Computed values

Within RPBE ΔSCF on r²SCAN+rVV10 geometries, a surface Ta atom (bonded to 5 N, and to O of the adsorbate; 0.7 Å below the adsorbate-free surface's top heavy atom) beside intact adsorbed H2O on clean cubic TaN(100) in a distorted geometry (coverage 0.65 per nm²) (remark: its lab check passed, but had no case like this; the thin slab distorts; the surface is metastable, as it has a lower form; the slab is probably too thin, so it may be 0.4 eV off; its calibration, in a metal, may not carry over; at best metastable, as a reacted form is lower) is found to have an EB(Ta 4f7/2) (EF = 0, calibrated to one experimental line) of 23.78 eV.